Formula; Space group; Case; experiment; Functional; Remark; Result
Ca2CuO2Br2; -; 2D form, +0.8% biaxial strain in its plane; -; DFT (PBEsol); -; lowest optical phonon at the zone centre (negative if imaginary) 54.47 cm⁻¹
LaYTa2O8; C2; -; -; MACE-MPA-0+D3(BJ) (machine-learned potential); -; lowest optical phonon at the zone centre (negative if imaginary) 104.1 cm⁻¹
W3MoO12; P4; -3% biaxial strain in the (001) plane, other dimensions held; -; DFT (PBE); -; lowest optical phonon at the zone centre (negative if imaginary) -134.4 cm⁻¹
SiSn; Pmma; -; -; PET-OMAD-S (machine-learned potential); -; lowest optical phonon at the zone centre (negative if imaginary) 59.58 cm⁻¹
ReO3-type WO3; -; +2.4% uniaxial strain along [111]; -; DFT (PBEsol); -; lowest optical phonon at the zone centre (negative if imaginary) -272.5 cm⁻¹
InGa2As3; P3m1; +1.6% biaxial strain in the (10-10) plane, other dimensions held; -; DFT (PBEsol); -; lowest optical phonon at the zone centre (negative if imaginary) 44.60 cm⁻¹
InGaSb2; P3m1; -; -; PBEsol+D3(BJ); -; lowest optical phonon at the zone centre (negative if imaginary) 28.13 cm⁻¹
Fe8Co7Ni; P4/mmm; -; -; EAM (force field); -; lowest optical phonon at the zone centre (negative if imaginary) 56.04 cm⁻¹
CaNiPCl; I-4m2; -; -; MACE-MPA-0 (machine-learned potential); -; lowest optical phonon at the zone centre (negative if imaginary) -213.9 cm⁻¹
YScAlN3; Amm2; -; -; MACE-MPA-0 (machine-learned potential); -; lowest optical phonon at the zone centre (negative if imaginary) -275.2 cm⁻¹
In2Ga3AlP6; P3m1; -; -; GFN1-xTB (tight binding); -; lowest optical phonon at the zone centre (negative if imaginary) 37.09 cm⁻¹
PtMoSe4; P2/m; -; -; GFN1-xTB (tight binding); doubtful: it relaxed to a cell whose proportions differ from the given one's by over 8%; lowest optical phonon at the zone centre (negative if imaginary) 26.54 cm⁻¹
ZrHfSiN; R3m; -; -; PET-MAD-S 1.6 (machine-learned potential); -; lowest optical phonon at the zone centre (negative if imaginary) 119.6 cm⁻¹
HfSiC2; P63mc; -; -; SevenNet-0 (machine-learned potential); -; lowest optical phonon at the zone centre (negative if imaginary) 62.99 cm⁻¹
NbP; I41md; -3% biaxial strain in the (001) plane, other dimensions held; -; MACE-MPA-0 (machine-learned potential); -; lowest optical phonon at the zone centre (negative if imaginary) 166.9 cm⁻¹
Lu2InGaO6; P-6m2; -; -; MACE-MPA-0 (machine-learned potential); -; lowest optical phonon at the zone centre (negative if imaginary) -45.67 cm⁻¹
In2GaP3; Imm2; -2.4% uniaxial strain along [001], other dimensions held; -; DFT (PBEsol); -; lowest optical phonon at the zone centre (negative if imaginary) 66.27 cm⁻¹
α-Si3N4; -; -1% biaxial strain in the (10-10) plane; unstrained Si3N4 (phase not stated): electronic permittivity = 4; DFT (PBEsol); -; "lowest optical phonon at the zone centre (negative if imaginary) 188.1 cm⁻¹; mean electronic relative permittivity 4.316"
BaSi2; P6/mmm; at 0.5 GPa; -; DFT (PBEsol); -; lowest optical phonon at the zone centre (negative if imaginary) -80.66 cm⁻¹
IrCuAl6; P-6m2; -; -; MACE-MPA-0 (machine-learned potential); -; lowest optical phonon at the zone centre (negative if imaginary) 57.45 cm⁻¹
galena (PbS); Fm-3m; +1.5% biaxial strain in the (001) plane; -; DFT (PBE); doubtful; lowest optical phonon at the zone centre (negative if imaginary) -33.72 cm⁻¹
Ga2SeS; R3m; -; -; SevenNet-l3i5+D3(BJ) (machine-learned potential); -; lowest optical phonon at the zone centre (negative if imaginary) 51.17 cm⁻¹
Na2MgZnAs2; P-4m2; -2% biaxial strain in the (001) plane; -; PET-MAD-S 1.6 (machine-learned potential); -; lowest optical phonon at the zone centre (negative if imaginary) 113.4 cm⁻¹
CdCl2-type NiCl2; -; -3% biaxial strain in the (0001) plane, other dimensions held; -; vdW-DF-C09; -; lowest optical phonon at the zone centre (negative if imaginary) 186.5 cm⁻¹
MnFeCo3Pt3; P4mm; -; -; PET-OMat-S (machine-learned potential); -; lowest optical phonon at the zone centre (negative if imaginary) 91.05 cm⁻¹
GeSn2N4; I-42d; -; -; DFT (PBE); -; lowest optical phonon at the zone centre (negative if imaginary) 84.17 cm⁻¹
PbZnSeTe; R3m; -; -; PET-MAD-S 1.6 (machine-learned potential); -; lowest optical phonon at the zone centre (negative if imaginary) 23.76 cm⁻¹
lonsdaleite (C); P63/mmc; -; -; DFT (LDA); -; lowest optical phonon at the zone centre (negative if imaginary) 528.5 cm⁻¹
HfWSiPd; Pmmm; -; -; DFT (PBE); -; lowest optical phonon at the zone centre (negative if imaginary) 88.55 cm⁻¹
ThCr2Si2-type BaRu2As2; I4/mmm; -; -; DFT (PBEsol); -; lowest optical phonon at the zone centre (negative if imaginary) 81.31 cm⁻¹
CrSi2; P6422; -1.2% uniaxial strain along [0001]; -; DFT (r2SCAN); -; lowest optical phonon at the zone centre (negative if imaginary) 209.1 cm⁻¹
Nb2C; P-3m1; +2.4% biaxial strain in the (0001) plane, other dimensions held; -; MACE-MPA-0 (machine-learned potential); -; lowest optical phonon at the zone centre (negative if imaginary) 139.2 cm⁻¹